First-principles data

Formula	Symmetry	Case	Method	Remark	Result
Pt7ZnSi2	I4/mmm	-	r2SCAN	-	density of states within about 0.4 eV of the Fermi level 0.392 states/eV per atom
AgCu2Al	P4mm	(110) slab, 4.3 Å film	r2SCAN	-	mean distance to the nearest neighbour 2.498 Å; shortest distance between two atoms 2.432 Å
Nb2WMoSi8	Cmm2	neutral Vac_{Nb} center (site 1 of 2), 36-atom cell	PBEsol	-	density of states within about 0.4 eV of the Fermi level 0.319 states/eV per atom
RhCoNiAl	I-4m2	neutral Vac_{Rh} center, 32-atom cell	r2SCAN	-	density of states within about 0.4 eV of the Fermi level 0.700 states/eV per atom; spin polarisation near the Fermi level -52.40 %; net spin moment of the cell 20.75 μB; largest spin moment on one atom 1.907 μB
SnSi5CGe5	Pmm2	-	HSEsol	-	density of states within about 0.4 eV of the Fermi level 0.069 states/eV per atom
Hf3Zr3TaN8	R-3m	neutral Vac_{N} center (5-fold site), 30-atom cell, from the pure elements	vdW-DF3-opt1	doubtful: it includes the strain energy of another functional's geometry	defect formation energy 3.6 eV
Au5Cu7	C2/m	neutral Vac_{Cu} center (site 4 of 4), 36-atom cell	r2SCAN	-	density of states within about 0.4 eV of the Fermi level 0.284 states/eV per atom
K2CdO2	Pbcn	(010) slab, 12.3 Å film	PBEsol	-	electron affinity 2.3 eV
Ta4WMo	P4/mmm	(110) surface, 6.8 Å film	N12	-	work function 4.4 eV
Y6Sb5Se	C2/m	-	SOGGA11	-	density of states within about 0.4 eV of the Fermi level 0.220 states/eV per atom
ThIr2Ge2	P4/nmm	neutral Th vacancy, 40-atom cell	PBEsol	-	density of states within about 0.4 eV of the Fermi level 0.497 states/eV per atom
PdNiCu2	R-3m	(11-20) slab, 5.2 Å film	PBEsol	-	net moment 0.1 μB per atom
InGaAl3Sb5	Imm2	(010) surface, 8.8 Å film	HSEsol	-	calculated band gap 1.2 eV
CoNiCu2	R3m	-	PET-OMat-S (machine-learned potential)	-	volume 11 Å³ per atom
In6N4PAs	P3m1	C_{N} center (site 3 of 4), 1 in 12	r2SCAN	-	calculated gap between filled and empty levels 0.000 eV
CaCuSn	P31m	neutral Sn vacancy, 27-atom cell	r2SCAN	-	mean outward shift of the defect site's first shell of neighbours 0.230 Å; largest shift of a host atom 0.289 Å
MnGe2	I4/mcm	Bi substituting for Ge, 1 in 16	LDA	-	density of states within about 0.4 eV of the Fermi level 0.729 states/eV per atom; spin polarisation near the Fermi level 11.16 %; net spin moment of the cell 10.07 μB; largest spin moment on one atom 1.376 μB
Y3IrAg2	P-3m1	(10-10) slab, 12.8 Å film	r2SCAN	-	calculated band gap 0.0 eV
Ag5Al4	I4/mmm	(100) slab, 8.7 Å film	PBEsol	-	work function 4.3 eV
MgCd2Zn4O7	Cm	neutral O_{i} center, 42-atom cell	mBEEF	-	calculated widest gap near the Fermi level 1.494 eV; calculated gap between filled and empty levels 1.494 eV
MgPt2Zn2Ga2	R-3m	(11-20) slab, 10.8 Å film	r2SCAN	-	density of states within about 0.2 eV of the Fermi level 0.375 states/eV per atom
V5Pd	C2/m	Nb_{V} center (site 2 of 3), 1 in 20	r2SCAN	-	density of states within about 0.4 eV of the Fermi level 0.997 states/eV per atom
TiCu8	I4/mmm	Ag_{Cu} center (next to 10 Cu and 2 Ti), 1 in 24	LDA	-	density of states within about 0.4 eV of the Fermi level 0.650 states/eV per atom
Sr2CaRuO6	P21/c	Ir_{Ru} center, 1 in 4	r2SCAN+D3(BJ)	-	density of states within about 0.4 eV of the Fermi level 0.298 states/eV per atom; spin polarisation near the Fermi level 97.32 %; net spin moment of the cell 9 μB; largest spin moment on one atom 1.279 μB
ZrNbMo2Cr4C4	I4mm	-	r2SCAN	-	bulk modulus 270 GPa
Ga4SeS3	P-6m2	-	r2SCAN+D3(BJ)	-	lattice constant a 3.623 Å; lattice constant c 31.38 Å
BeTl2GeTe4	I-42m	-	HSE06	-	volume 30 Å³ per atom
PtPd8	I4/mmm	neutral Pd vacancy (next to 10 Pd and 2 Pt), 27-atom cell	r2SCAN	-	density of states within about 0.4 eV of the Fermi level 1.629 states/eV per atom
Ca2Rh3Ni	R-3m	neutral H_{i} center, 24-atom cell, from the pure elements	r2SCAN	-	defect formation energy -0.3 eV
Pb4CdSeSTe3	Cm	-	r2SCAN	-	volume 31 Å³ per atom
Al2MnWO8	Cmmm	Mg substituting for Al, 1 in 4	r2SCAN+rVV10	-	substitution energy 3.0 eV
Ti2Sn	Pnma	(001) slab, 17.1 Å film	PET-OMat-S (machine-learned potential)	-	surface energy 1.7 J/m²